Task: estimate the HSE06 result for a pair made of a Zr atom occupying a Hf lattice site and a Ti atom occupying a Hf lattice site in monoclinic hafnia [P2_1/c] (charge -1, spin 1/2, about C1 symmetry, nucleus: O with 2 Hf at 2.03 to 2.04 Å and 1 Ti at 2.06 Å, 2.06 Å from the atom with the most spin).
Answer: isotropic ¹⁷O hyperfine coupling a 2.86 MHz, axial ¹⁷O hyperfine coupling b (A∥ = a + 2b) -1.03 MHz, quadrupole coupling eQVzz/h of ¹⁷O 0.64 MHz, field-gradient asymmetry η 0.78, net spin on the atom (in its Voronoi cell) -0.001 electrons and net p spin on the atom (in its PAW sphere) -0.007 electrons

Q: What does HSE06 give for a pair made of a Cu interstitial defect and a Mg atom occupying an Al lattice site in alpha-aluminum oxide (charge +1, spin 1/2, about C1 symmetry, nucleus: O with 3 Al at 1.87 to 2.08 Å, 1 Cu at 1.94 Å and 1 Mg at 2.08 Å, 1.94 Å from the atom with the most spin)?
A: The isotropic ¹⁷O hyperfine coupling a is -34.5 MHz, the axial ¹⁷O hyperfine coupling b (A∥ = a + 2b) is -15.1 MHz, the net spin on the atom (in its Voronoi cell) is 0.079 electrons, the net s spin on the atom (in its PAW sphere) is 0.004 electrons and the net p spin on the atom (in its PAW sphere) is 0.068 electrons.

Q: What does PBEsol on HSE06 geometries give for a pair made of a Nb atom occupying a Zr lattice site and a Ga atom occupying a Zr lattice site in baddeleyite (zirconium dioxide) (charge +1, spin 1/2, about C1 symmetry, nucleus: O with 3 Zr at 2.04 to 2.20 Å, 2.73 Å from the atom with the most spin) (remark: a lower, rearranged state exists)?
A: The isotropic ¹⁷O hyperfine coupling a is -7.05 MHz, the axial ¹⁷O hyperfine coupling b (A∥ = a + 2b) is -13.2 MHz and the net spin on the atom (in its Voronoi cell) is 0.084 electrons.

Q: What does DD-PBE0 on HSE06 geometries give for a pair made of a W atom occupying a Hf lattice site and a Mg atom occupying a Hf lattice site in HZO [Pc] (polar orthorhombic phase, Hf and Zr in alternate (001) planes, charge +1, spin 1/2, about C1 symmetry, nucleus: O with 2 Zr at 2.06 to 2.18 Å, 1 Hf at 2.07 Å and 1 Mg at 2.38 Å, 2.81 Å from the atom with the most spin)?
A: The isotropic ¹⁷O hyperfine coupling a is -5.47 MHz, the axial ¹⁷O hyperfine coupling b (A∥ = a + 2b) is -4.34 MHz, the quadrupole coupling eQVzz/h of ¹⁷O is -1.25 MHz and the net spin on the atom (in its Voronoi cell) is 0.023 electrons.